First-principles data

| compound | symmetry | system | functional | remark | result |
|---|---|---|---|---|---|
| ordered Al0.5Ga0.5N | No. 156 | uniaxially strained by -2.4% along [0001] | HSE06@PBE | - | calculated band gap 4.3 eV |
| C4H5NO4S | No. 2 | - | rVV10 | doubtful | mean electron mass 2.89 electron masses |
| BaMg2LaCo | No. 123 | - | r²SCAN | - | volume 29 Å³ per atom |
| BaSn3S4 | No. 65 | - | AM05 | - | energy of formation -0.9 eV per atom |